First-principles data

We ran r2SCAN + T-matrix and Boltzmann transport on W on C's site in 4H-SiC [P63mc] (4H polytype, hexagonal (h) C site, charge +2, W relaxed off the site, like an interstitial beside a vacancy, no free-carrier scattering, 1e20 defects/cm³, averaged over directions) (remark: this method missed its lab check on dopants that give free carriers; the defect's scattering is probably a little low) and found that its lattice thermal conductivity (LTC) at T = 200 K is 117 W/(m·K), its lattice thermal conductivity (LTC) at T = 400 K is 69.8 W/(m·K) and its lattice thermal conductivity (LTC) at T = 600 K is 54.3 W/(m·K). We ran PBEsol (partly with r2SCAN force constants) + T-matrix and Boltzmann transport on substitutional Te (Te_Ge) in diamond-cubic Ge (with 1 × 10²⁰ cm⁻³ of charge-neutral defects) (remark: the same calculation in r2SCAN missed its lab check; from a small supercell, whose images affect the defect strongly; the host's gap nearly or wholly closes in this functional; the force constants are rough) and found that its lattice thermal conductivity (LTC) at T = 200 K is 48.3 W/(m·K), its lattice thermal conductivity (LTC) at T = 400 K is 26.2 W/(m·K) and its lattice thermal conductivity (LTC) at T = 600 K is 17.7 W/(m·K). When an As-for-Hf substitution (As_Hf) in monoclinic HfO2 [#14] (+1 charge state, 1 × 10²⁰ defects per cm³, excluding scattering by free carriers, isotropic average) is calculated with HSE06 (partly with r2SCAN force constants) + T-matrix and Boltzmann transport (remark: the same calculation in r2SCAN missed its lab check on dopants that give free carriers; the defect's scattering is probably a little low; the host's anharmonic force constants fit less well than usual), the lattice thermal conductivity (LTC) at T = 200 K is 16.5 W/(m·K), the lattice thermal conductivity (LTC) at T = 400 K is 8.43 W/(m·K) and the lattice thermal conductivity (LTC) at T = 600 K is 5.88 W/(m·K). When a C-for-Be substitution (C_Be) in wurtzite BeO [#186] (q = -2, C relaxed into a vacancy–C_i-like complex, phonon–electron scattering omitted, n_def = 1 × 10^20 cm^-3, directional avg.) is calculated with HSE06 (partly with r2SCAN force constants) + T-matrix and Boltzmann transport (remark: the same calculation in r2SCAN missed its lab check on dopants that give free carriers; the defect's scattering is probably a little low), the lattice thermal conductivity (LTC) at T = 200 K is 174 W/(m·K), the lattice thermal conductivity (LTC) at T = 400 K is 108 W/(m·K) and the lattice thermal conductivity (LTC) at T = 600 K is 83.5 W/(m·K).